Calculated properties

Q: What does DFT (r2SCAN) give for rhombohedral Ga3Al2N3P2 in R3m?
A: The lattice constant a is 3.419 Å, the lattice constant c is 42.76 Å, the density is 4.224 g/cm³, the mean distance to the nearest neighbour is 2.016 Å and the shortest distance between two atoms is 1.887 Å.

Task: estimate the DFT (r2SCAN) result for tetragonal Ba3Fe2O5Te in P4/mmm (remark: not the ground state).
Answer: lattice constant a 4.063 Å and lattice constant c 12.10 Å